the reaction SiH3CH3* → SiH2CH3* + H* on Si-terminated NbSi2(10-12) precovered with 3.9 N(CH3)2 per nm², 1.53 nm² cell
functional: RPBE//rev-vdW-DF2
remark: the layer rearranges into a higher form than its reference, and a lower one may exist; any barrier to entering the layer is left out
transition-state energy relative to the gas-phase reactant: 1.13 eV

elementary step Mo((CH$_{3}$)$_{3}$CN)2(N(CH$_{3}$)$_{2}$)2(ads) → Mo((CH$_{3}$)$_{3}$CN)2(N(CH$_{3}$)$_{2}$)(ads) + N(CH$_{3}$)$_{2}$(ads) on CO-precovered Mo(110) (9.1 CO nm⁻²), 1.75 nm² cell
functional: r2SCAN+rVV10//rev-vdW-DF2
remark: the same calculation in rev-vdW-DF2 missed its lab check on clean surfaces' barriers; any barrier to entering the layer is left out
transition-state energy relative to the gas-phase reactant: -1.42 eV

the reaction AlH(CH3)2* → AlH(CH3)* + CH3* on Al-terminated Al3Ta(110) precovered with 5.7 I per nm², 1.4 nm² cell
functional: RPBE//rev-vdW-DF2
remark: the layer rearranges into a higher form than its reference, and a lower one may exist; any barrier to entering the layer is left out; only an estimate, as no saddle converged; further bonds break past the saddle
transition-state energy relative to the gas-phase reactant: 0.18 eV

SiH$_{3}$N(CH$_{3}$)$_{2}$(ads) → SiH$_{2}$N(CH$_{3}$)$_{2}$(ads) + H(ads) on Ni-terminated δ-Ni$_{2}$Si(100) (axes b < a < c), Cl-precovered at 5.7 nm⁻², 1.05 nm² cell
functional: RPBE//rev-vdW-DF2
remark: the layer rearranges into a higher form than its reference, and a lower one may exist; the top lies below the separated reactants or products
transition-state energy relative to the gas-phase reactant: -0.56 eV
E$_{TS}$(covered) − E$_{TS}$(clean), both relative to the gas phase: 0.52 eV

the reaction Rh(hfac)(CO)2* → Rh(CF3C(O)CC(CF3)O)(CO)2* + H* on Rh(111) precovered with 4.5 C2H5 per nm², 1.57 nm² cell, hfac: hexafluoroacetylacetonate
functional: RPBE//rev-vdW-DF2
remark: the barrier may be too high, as the path starts above the reactants' lowest state
transition-state energy relative to the gas-phase reactant: 3.42 eV
E$_{TS}$(covered) − E$_{TS}$(clean), both relative to the gas phase: 2.54 eV

reaction Ru(cymene)(chd)* → Ru(cyclo[CH2CHCHCHCHCH])(cymene)* + H* on Ru(10-15) precovered with 5.9 NH per nm², 1.69 nm² cell, chd: 1,3-cyclohexadiene, cymene: p-cymene
functional: r2SCAN+rVV10//rev-vdW-DF2
remark: the same calculation in rev-vdW-DF2 missed its lab check on clean surfaces' barriers; the layer rearranges into a higher form than its reference, and a lower one may exist; the search may have missed a lower arrangement of the layer
transition-state energy relative to the gas-phase reactant: -2.59 eV
E$_{TS}$(covered) − E$_{TS}$(clean), both relative to the gas phase: 3.76 eV

iodine transfer from SiI$_{3}$CH$_{3}$* to the Sc/Si-terminated ScSi(010) surface (c < a < b axis convention) to give SiI$_{2}$CH$_{3}$* and I*
functional: rev-vdW-DF2
remark: this method missed its lab check; it probably has a faster way to split; an earlier saddle may be higher; a reactant or product has no intact minimum
transition-state energy relative to the gas-phase reactant: -2.83 eV

reaction NiCp2* → Ni(Cp)* + (Cp)* on Ni/Si-terminated NiSi(111) precovered with 1.3 (Cp) per nm², 1.54 nm² cell
functional: RPBE//rev-vdW-DF2
remark: any barrier to entering the layer is left out; the saddle is mainly another motion than the bond's breaking
transition-state energy relative to the gas-phase reactant: 0.91 eV

reaction SiO* → O* + Si* on Si-terminated Mo3Si(110) precovered with 11.8 O per nm², 1.35 nm² cell
functional: r2SCAN+rVV10//rev-vdW-DF2
remark: the same calculation in rev-vdW-DF2 missed its lab check on clean surfaces' barriers; the layer has a lower arrangement that the search missed; the barrier may be too high, as the path starts above the reactants' lowest state; the saddle has no imaginary mode on a rigid slab; the surface itself rearranges; the layer rearranges into a higher form than its reference, and a lower one may exist; any barrier to entering the layer is left out
transition-state energy relative to the gas-phase reactant: -1.45 eV

reaction Ti(CH3)Cl3* → Ti(CH3)Cl2* + Cl* on Al-terminated γ-TiAl(110) precovered with 8.8 Cl per nm², 1.37 nm² cell
functional: rev-vdW-DF2
remark: this method missed its lab check on clean surfaces' barriers; the surface itself rearranges; counts from the reactant's rearranged layer; the top may be too high, as its layer is in a higher form than the reactant's; the search may have missed a lower arrangement of the layer; may include a further rebuilding of the surface; the layer is metastable; only an estimate, as no saddle converged
transition-state energy relative to the gas-phase reactant: 2.22 eV

surface reaction AlH(CH$_{3}$)$_{2}$(a) → AlH(CH$_{3}$)(a) + CH$_{3}$(a) on Al-terminated θ-CuAl$_{2}$(001) in the presence of preadsorbed Cl (9.6 atoms nm⁻²), 1.46 nm² cell
functional: r2SCAN+rVV10//rev-vdW-DF2
remark: the same calculation in rev-vdW-DF2 missed its lab check on clean surfaces' barriers; the layer has a lower arrangement that the search missed; the barrier may be too high, as the path starts above the reactants' lowest state; the surface itself rearranges; the layer rearranges into a higher form than its reference, and a lower one may exist; may include a further rebuilding of the surface; any barrier to entering the layer is left out
transition-state energy relative to the gas-phase reactant: -0.08 eV

reaction Si3H8* → SiH3SiH2SiH2* + H* on Si-terminated C54-TiSi2(111) precovered with 3.9 (Cp) per nm², 1.82 nm² cell
functional: RPBE//rev-vdW-DF2
remark: the layer has a lower arrangement that the search missed; the barrier may be too high, as the path starts above the reactants' lowest state; the barrier may be too low, as DFT didn't follow the whole path
transition-state energy relative to the gas-phase reactant: 3.03 eV

the reaction SiCl4* → SiCl3* + Cl* on Co/Si-terminated CoSi(100) precovered with 1.9 (EtCp) per nm², 1.56 nm² cell
functional: RPBE//rev-vdW-DF2
remark: any barrier to entering the layer is left out; DFT didn't follow the whole path
transition-state energy relative to the gas-phase reactant: 1.30 eV

reaction IrCp(CO)2* → IrCp(CO)* + CO* on Ir(111) precovered with 1.9 (Cp) per nm², 1.61 nm² cell
functional: r2SCAN+rVV10//rev-vdW-DF2
remark: the same calculation in rev-vdW-DF2 missed its lab check on clean surfaces' barriers; the layer has a lower arrangement that the search missed
transition-state energy relative to the gas-phase reactant: -3.50 eV
E$_{TS}$(covered) − E$_{TS}$(clean), both relative to the gas phase: 0.28 eV

WF$_{5}$–F bond-breaking step WF$_{6}$* → WF$_{5}$* + F* on Si-terminated t-WSi$_{2}$(112) with 3.2 N(CH$_{3}$)$_{2}$ nm⁻² preadsorbed, 1.24 nm² cell
functional: rev-vdW-DF2
remark: this method missed its lab check on clean surfaces' barriers; any barrier to entering the layer is left out
transition-state energy relative to the gas-phase reactant: -0.71 eV

H transfer to the surface (SiH$_{4}$* → SiH$_{3}$* + H*) on the Si-terminated TaSi$_{2}$(10$\bar{1}$2) slab with a preadsorbed Cl layer of 9.2 atoms nm⁻², 1.53 nm² cell
functional: r2SCAN+rVV10//rev-vdW-DF2
remark: the same calculation in rev-vdW-DF2 missed its lab check on clean surfaces' barriers; the layer has a lower arrangement that the search missed; the surface itself rearranges; the layer rearranges into a higher form than its reference, and a lower one may exist; may include a further rebuilding of the surface; the layer is metastable
transition-state energy relative to the gas-phase reactant: 0.74 eV

SiH$_{3}$CH$_{3}$* → SiH$_{2}$CH$_{3}$* + H* on the Si-terminated CoSi$_{2}$(111) surface with 0.7 iPr-DAD/nm² preadsorbed, 1.49 nm² cell, iPr-dad: 1,4-diisopropyl-1,4-diazabutadiene
functional: rev-vdW-DF2
remark: this method missed its lab check on clean surfaces' barriers; any barrier to entering the layer is left out; DFT didn't follow the whole path; an earlier saddle may be higher
transition-state energy relative to the gas-phase reactant: -0.33 eV

CH$_{3}$O* + SiI$_{3}$* formation from SiI$_{3}$OCH$_{3}$* on the (210) plane of HfSi with a terminating Si layer (unit cell edges b < c < a)
functional: rev-vdW-DF2
remark: this method missed its lab check; the path may rise further; it probably has a faster way to split; only an estimate, as no saddle converged
transition-state energy relative to the gas-phase reactant: -2.52 eV

elementary reaction SiHCl$_{3}$* → SiCl$_{3}$* + H* on Si-terminated MoSi$_{2}$(112) (tetragonal phase) at a preadsorbed Si coverage of 16.9 nm⁻², 1.24 nm² cell
functional: r2SCAN+rVV10//rev-vdW-DF2
remark: the same calculation in rev-vdW-DF2 missed its lab check on clean surfaces' barriers; the layer has a lower arrangement that the search missed; the surface itself rearranges; counts from the reactant's rearranged layer
transition-state energy relative to the gas-phase reactant: 0.04 eV
E$_{TS}$(covered) − E$_{TS}$(clean), both relative to the gas phase: -0.14 eV

the reaction Pt(CH2CHCH2)2* → Pt(CH2CHCH2)(CH2CHCH)* + H* on Si-terminated PtSi(011) (axes b < a < c) precovered with 5.7 I per nm², 1.58 nm² cell
functional: RPBE//rev-vdW-DF2
remark: only an estimate, as no saddle converged
transition-state energy relative to the gas-phase reactant: 3.62 eV
E$_{TS}$(covered) − E$_{TS}$(clean), both relative to the gas phase: 5.09 eV

reaction SiH$_{3}$Cl* → SiH$_{3}$* + Cl* on Ru/Si-terminated CsCl-type RuSi(110) precovered with 12.3 F per nm², 0.97 nm² cell
functional: optB88-vdW//rev-vdW-DF2
remark: the same calculation in rev-vdW-DF2 missed its lab check on clean surfaces' barriers; the layer has a lower arrangement that the search missed; the barrier may be far too high, as the path may not begin at the reactant's lowest pose; the surface itself rearranges; counts from the reactant's rearranged layer; the top may be too high, as its layer is in a higher form than the reactant's; may include a further rebuilding of the surface; only an estimate, as no saddle converged
transition-state energy relative to the gas-phase reactant: 1.06 eV